{"formula": "ordered HfS₁.₅Se₀.₅", "sg": "P3m1", "xc": "LDA", "C33 [GPa]": 56.04, "C44 [GPa]": 16.28}
{"formula": "HfTaC", "sg": "P3m1", "case": "with the lattice vectors of TiTaC", "xc": "PBEsol", "D(E) averaged from about 0.2 eV below to about 0.2 eV above E_F [states/eV per atom]": 0.801, "avg. Fermi velocity v_F [10⁵ m/s]": 3.343}
{"formula": "ordered Hf₀.₂₅Zr₀.₅Ti₀.₂₅N", "sg": "Pmm2", "case": "+1% biaxial strain parallel to (001)", "xc": "r2SCAN", "D(E) averaged from about 0.2 eV below to about 0.2 eV above E_F [states/eV per atom]": 0.290, "energy relative to the unstrained structure [meV atom⁻¹]": 3.886, "mean in-plane stress (negative in compression) [GPa]": 5.650}
{"formula": "NaMgSb", "sg": "P4/nmm", "xc": "GW (G0W0 from LDA)", "calculated band gap [eV]": 1.63}
{"formula": "ZrZn2Ge", "sg": "P4/mmm", "xc": "SevenNet-0 (machine-learned potential)", "B_0 [GPa]": 113}
{"formula": "Cr2CoGa", "sg": "Fm-3m", "xc": "optB86b-vdW", "net magnetic moment μ [μ_B/atom]": 1.35}
{"formula": "Co₂PtNiSi₄", "sg": "Pm", "case": "P = 6 GPa", "xc": "PBEsol", "cell length a [Å]": 5.149, "lattice parameter b [Å]": 3.276, "unit-cell parameter c [Å]": 5.748, "ρ [g/cm^3]": 8.289, "average nearest-neighbour interatomic distance [Å]": 2.270, "minimum distance from Si to its nearest neighbors [Å]": 2.209}
{"formula": "ilmenite-type NaBiO₃", "case": "P = 4.5 GPa", "xc": "PBE", "relative volume variation [%]": -7.025}
{"formula": "cuprite-type Ag₂O", "xc": "PBE+D3(BJ)", "C11 [GPa]": 76.72, "C12 [GPa]": 77.06, "C44 [GPa]": -1.78}
{"formula": "ordered Sc₀.₈Al₀.₂N", "sg": "I4/mmm", "xc": "PET-MAD-S 1.6+D3(BJ) (machine-learned potential)", "atomic volume [Å3/atom]": 10.6}
{"formula": "YScAlN₃", "sg": "Imm2", "case": "+3.6% axial strain in the [001] direction", "xc": "r2SCAN", "cell length a [Å]": 3.146, "lattice parameter b [Å]": 4.598, "unit-cell parameter c [Å]": 9.842, "ρ [g/cm^3]": 4.732, "average nearest-neighbour interatomic distance [Å]": 2.176, "minimum distance from Y to its nearest neighbors [Å]": 2.301}
{"formula": "ordered Ga₀.₅Al₀.₅P₀.₅As₀.₅", "sg": "P3m1", "case": "-0.5% biaxial strain parallel to (0001)", "xc": "PBEsol", "minimum optical phonon frequency ω_min at the Γ point (imaginary modes negative) [cm⁻¹]": 50.26}